Calculated properties

Calculations on a bilayer of SnSSe (Se-Sn-S from the bottom) on SnSe2 in AbC CaB stacking (sites lettered from the bottom, anions in capitals, strained to a common lattice) with optB86b-vdW (remark: not checked against measurements) yield an electrostatic potential step (vacuum above minus below) of -319.6 mV.
Calculations on a bilayer of HfSSe (S-Hf-Se from the bottom) in AbC BcA stacking (bottom-up stacking notation, uppercase anions) with rev-vdW-DF2 (remark: not checked against measurements) yield an electrostatic potential step (vacuum above minus below) of -64.1 mV, an interlayer shear mode of rigid layers of 9.4 cm-1 and an interlayer breathing mode of rigid layers of 28.1 cm-1.
Calculations on a van der Waals heterobilayer of ZnBr2 (CdI2 structure) on ZrS2, antiparallel, in AbC AcB stacking (bottom-up stacking notation, uppercase anions, strained into a commensurate 1×1 cell) with HSE06-D3(BJ) on r2SCAN+rVV10 geometries (remark: not checked against measurements) yield an electrostatic potential step (vacuum above minus below) of 66.6 mV.
Calculations on bilayer MoSSe with the S–S interface (Se–Mo–S/S–Mo–Se) and AbA BcB stacking (biaxially strained by -2%, stacking written from the bottom layer up, anion sites capitalized) with rev-vdW-DF2 (remark: not checked against measurements) yield an electrostatic potential step (vacuum above minus below) of -70.3 mV, an interlayer shear mode of rigid layers of 20.1 cm-1, an interlayer breathing mode of rigid layers of 33.2 cm-1, a splitting of the top two valence bands at K of 72 meV and a mean electrostatic potential at the upper layer's atoms minus the lower's of -68.1 mV.
With r2SCAN+rVV10, we obtain for a bilayer of α-In2Se3-type Al2Se3 (fourfold side down) in AbBcA BcCaB stacking (bottom-up stacking notation, uppercase anions) (remark: not checked against measurements; rough, as the gap is nearly or fully closed) an electrostatic potential step (vacuum above minus below) of -3815.3 mV and an electron transfer from the lower layer to the upper of -1.68 ×10¹² cm⁻².